DFT results

1. germanium dioxide (100) (P4_2/mnm)/titanium dioxide (100) (P4_2/mnm) stack: r²SCAN+rVV10 work of separation 2.66 J/m², shortest distance across 1.89 Å, interface dipole 0.965 eV
2. nickel subsulfide (01-12) (R32)/Hf5Ge3(10-10) (P6_3/mcm) stack: r²SCAN+rVV10 work of separation 4.03 J/m², shortest distance across 2.26 Å, contact potential 0.782 eV
3. copper zinc silicon sulfide (010) (Pmn2_1)/zinc thioaluminate (111) (Fd-3m) stack: r²SCAN+rVV10 work of separation 0.925 J/m², shortest distance across 2.25 Å, interface dipole 0.223 eV
4. Co2MnSi(110) (Fm-3m)/zinc tin phosphide (110) (I-42d) stack: r²SCAN+rVV10 (remark: this method failed a lab check: work of separation) work of separation 2.63 J/m²
5. Pmc21 InGaN2(100) [wurtzite (11-20)] on P21/m ZrSe3(001): r²SCAN+rVV10 work of separation 0.455 J/m², shortest distance across 2.95 Å, interface dipole 0.265 eV
6. molybdenum trioxide (100) (Pnma)/NaInS2(10-14) (R-3m) stack: r²SCAN+rVV10 work of separation 0.430 J/m², shortest distance across 2.32 Å, interface dipole 0.768 eV
7. NbAu2(10-10) (P6/mmm)/copper(110) (Fm-3m) stack, lattice match 4: r²SCAN+rVV10 work of separation 3.65 J/m², shortest distance across 2.43 Å, contact potential -0.446 eV
8. R3m ZrCl2(0001) on Fd-3m Ge(111): r²SCAN+rVV10 work of separation 0.283 J/m², shortest distance across 3.67 Å, interface dipole -1.09 eV